Calculated properties

We ran DFT (r2SCAN) on Hf2Ta6N9 (P-6m2) and found that its ΔH_f is -1.21 eV per atom.